Computed values

| Formula | Space group | Method | Calculated bandgap [eV] |
|---|---|---|---|
| LiCdFeF6 | P-31c | r2SCANh | 4.43 |